{"formula": "Co2PdPtNi2", "sg": "P3m1", "case": "+0.8% uniaxial strain along [0001]", "xc": "DFT (PBEsol)", "mean strain normal to the load axis [%]": -0.187}
{"formula": "wurtzite CdTe", "sg": "P63mc", "case": "-1.5% uniaxial strain along [0001]", "xc": "DFT (PBE)", "mean strain normal to the load axis [%]": 0.422}
{"formula": "hexagonal HfOs2", "sg": "P63/mmc", "case": "+0.75% uniaxial strain parallel to [11-20]", "xc": "DFT (r2SCAN)", "mean strain normal to the load axis [%]": -0.243}
{"formula": "rhombohedral ordered In1.5Al0.5O3", "sg": "R3", "case": "+0.75% uniaxial strain parallel to [1-100]", "xc": "DFT (PBEsol)", "mean strain normal to the load axis [%]": -0.253}
{"formula": "BaPbSn2O6", "sg": "P4/mmm", "case": "-3% uniaxial strain along [110]", "xc": "DFT (PBE)", "mean strain normal to the load axis [%]": 0.794}
{"formula": "rhombohedral Li2TiWO6", "sg": "R3", "case": "+2.4% uniaxial strain parallel to [0001]", "xc": "DFT (PBE)", "mean strain normal to the load axis [%]": -0.526}
{"formula": "trigonal GeSi5C6", "sg": "P3m1", "case": "+3% uniaxial strain parallel to [11-20]", "xc": "DFT (PBEsol)", "mean strain normal to the load axis [%]": -0.472}
{"formula": "rhombohedral ordered CdS0.6Se0.4", "sg": "R3m", "case": "-0.75% uniaxial strain parallel to [0001]", "xc": "DFT (PBEsol)", "mean strain normal to the load axis [%]": 0.240}
{"formula": "InGaN2", "sg": "R3m", "case": "-0.5% uniaxial strain along [0001]", "xc": "DFT (PBEsol)", "mean strain normal to the load axis [%]": 0.122}
{"formula": "rhombohedral LaAlO3", "case": "+2% uniaxial strain parallel to [0001]", "xc": "DFT (PBEsol)", "mean strain normal to the load axis [%]": -0.381}
{"formula": "trigonal CoCu5Sn6", "sg": "P-3m1", "case": "-1% uniaxial strain parallel to [1-100]", "xc": "DFT (PBE)", "mean strain normal to the load axis [%]": 0.370}
{"formula": "hexagonal Na6SbBi", "sg": "P-6m2", "case": "+1% uniaxial strain parallel to [0001]", "xc": "DFT (PBEsol)", "mean strain normal to the load axis [%]": -0.071}
{"formula": "hexagonal ordered Ge1.5Si1.5N4", "sg": "P-6", "case": "-1% uniaxial strain parallel to [11-20]", "xc": "DFT (PBEsol)", "mean strain normal to the load axis [%]": 0.281}
{"formula": "SnC", "sg": "P63mc", "case": "+1.5% uniaxial strain along [1-100]", "xc": "DFT (PBEsol)", "mean strain normal to the load axis [%]": -0.313}
{"formula": "calcite-type GaBO3", "case": "-1% uniaxial strain parallel to [1-100]", "xc": "DFT (PBEsol)", "mean strain normal to the load axis [%]": 0.320}
{"formula": "Hf3Nb3Al2C4", "sg": "P-3m1", "case": "+0.75% uniaxial strain along [0001]", "xc": "DFT (PBE)", "mean strain normal to the load axis [%]": -0.162}
{"formula": "trigonal ordered Cd0.5Hg0.5S", "sg": "P3m1", "case": "+2% uniaxial strain parallel to [11-20]", "xc": "DFT (PBEsol)", "mean strain normal to the load axis [%]": -0.750}
{"formula": "beta-Si3N4", "case": "-1.2% uniaxial strain parallel to [1-100]", "xc": "DFT (PBEsol)", "mean strain normal to the load axis [%]": 0.337}
{"formula": "Cu2InAlO4", "sg": "C2/m", "case": "-0.5% uniaxial strain along [100]", "xc": "DFT (PBEsol)", "remark": "doubtful", "mean strain normal to the load axis [%]": 0.086}
{"formula": "trigonal ordered In0.25Ga0.75N", "sg": "P3m1", "case": "-2.4% uniaxial strain parallel to [0001]", "xc": "DFT (PBE)", "mean strain normal to the load axis [%]": 0.539}
{"formula": "trigonal AlSc2Ga3N6", "sg": "P3m1", "case": "-1% uniaxial strain parallel to [0001]", "xc": "DFT (PBEsol)", "mean strain normal to the load axis [%]": 0.172}
{"formula": "GeBiSbTe4", "sg": "R3m", "case": "+0.8% uniaxial strain along [1-100]", "xc": "rev-vdW-DF2", "mean strain normal to the load axis [%]": -0.259}
{"formula": "rhombohedral CoPd", "sg": "R-3m", "case": "-1% uniaxial strain parallel to [0001]", "xc": "DFT (PBEsol)", "mean strain normal to the load axis [%]": 0.245}
{"formula": "hexagonal Li4Sr", "sg": "P63/mmc", "case": "+1.2% uniaxial strain parallel to [0001]", "xc": "DFT (PBE)", "mean strain normal to the load axis [%]": -0.380}
{"formula": "rhombohedral Cs6OCl4", "sg": "R-3c", "case": "+1.6% uniaxial strain parallel to [11-20]", "xc": "DFT (PBEsol)", "mean strain normal to the load axis [%]": -0.395}
{"formula": "tetragonal TiNiSi2", "sg": "P4/mmm", "case": "+2% uniaxial strain parallel to [001]", "xc": "DFT (PBEsol)", "mean strain normal to the load axis [%]": -0.563}
{"formula": "rhombohedral InGaScAlO6", "sg": "R3", "case": "+0.5% uniaxial strain parallel to [0001]", "xc": "DFT (PBEsol)", "mean strain normal to the load axis [%]": -0.120}
{"formula": "CuAu-ordered AlInAs2", "sg": "P-4m2", "case": "-0.8% uniaxial strain along [110]", "xc": "DFT (PBEsol)", "mean strain normal to the load axis [%]": 0.285}
{"formula": "2H-SiC", "case": "-0.5% uniaxial strain parallel to [0001]", "xc": "DFT (PBE)", "mean strain normal to the load axis [%]": 0.043}
{"formula": "Ba2FeTaO6", "sg": "P4/mmm", "case": "-1.5% uniaxial strain along [110]", "xc": "DFT (r2SCAN)", "remark": "not the ground state", "mean strain normal to the load axis [%]": 0.464}
{"formula": "tetragonal TaW3Si8", "sg": "I4/mmm", "case": "+1% uniaxial strain parallel to [001]", "xc": "DFT (PBE)", "mean strain normal to the load axis [%]": -0.187}
{"formula": "β-Fe2PO5", "sg": "I41/amd", "case": "-0.5% uniaxial strain along [110]", "xc": "DFT (r2SCAN)", "mean strain normal to the load axis [%]": 0.181}